{"formula": "alpha-tungsten trioxide", "sg": "P4/nmm, #129", "case": "+4.5% shear strain between [001] and [110]", "xc": "PET-OMat-S (machine-learned potential)", "lowest q = 0 optical phonon frequency ν_opt (minus sign if imaginary) [cm^-1]": -31.80}
{"formula": "A15 V3Sn", "case": "-0.5% biaxial strain in the (001) plane", "xc": "HSE06", "remark": "without LO-TO splitting", "highest-frequency Γ mode without LO–TO splitting [cm^-1]": 273}
{"formula": "zinc-blende HgSe", "sg": "F-43m", "case": "-2% biaxial strain in the (111) plane", "xc": "WC", "strain-induced change in total energy [meV atom⁻¹]": 6.030, "average in-plane stress (σ_xx + σ_yy)/2 (tensile > 0) [GPa]": -1.628}
{"formula": "titanium gold boride (Ti2AuB2)", "sg": "Cmmm, #65", "xc": "PBEsol", "formation energy [eV/atom]": -0.8}
{"formula": "zinc hafnium nitride (ZnHfN2)", "sg": "R-3m, #166", "xc": "HSE06", "calculated density [g cm⁻³]": 10.12, "average distance from each atom to its closest neighbor [Å]": 2.215, "a [Å]": 3.205, "cell parameter along the c axis [Å]": 15.05, "average nearest-neighbor distance at the 6-coordinate Zn site [Å]": 2.279}
{"formula": "sodium lithium beryllium phosphide (NaLiBe2P2)", "sg": "P-3m1, #164", "xc": "PBEsol", "volume [Å³/atom]": 15}
{"formula": "Hg2Zn3S2Te3", "sg": "Imm2", "xc": "HSE06", "volume [Å³/atom]": 27}
{"formula": "MgSeO4", "sg": "I-4", "xc": "LDA", "theoretical E_gap [eV]": 4.1}